TaW (Cmm2) by r2SCAN+SOC -> density of states within about 0.2 eV of the Fermi level 0.747 states/eV per atom
Mg2ZrIn (P4/mmm) by optB88-vdW -> density of states within about 0.2 eV of the Fermi level 0.711 states/eV per atom